First-principles data

PET-MAD-S 1.6 (machine-learned potential) predicts that a (11$\bar{2}$0)-oriented surface of Nb$_{2}$BP (P6$_{3}$/mmc) (6.7 Å film) has a specific surface energy of 3.0 J/m².
PET-OMat-S (machine-learned potential) gives a (100)-oriented surface of ordered NiGe$_{0.5}$Si$_{0.5}$ (Pmn2$_{1}$) (5.1 Å film) a specific surface energy of 1.5 J/m².
optB86b-vdW predicts that a (10$\bar{1}$0)-oriented surface of anti-CdI2-type Ta$_{2}$C (10.7 Å film) (remark: doubtful: it includes the strain energy of another functional's geometry) has a specific surface energy of 4.0 J/m².
DFT-PBEsol predicts that the (110) surface of BaFe2S3 (Cmcm) (19.8 Å film) (remark: doubtful) has a specific surface energy of 0.4 J/m².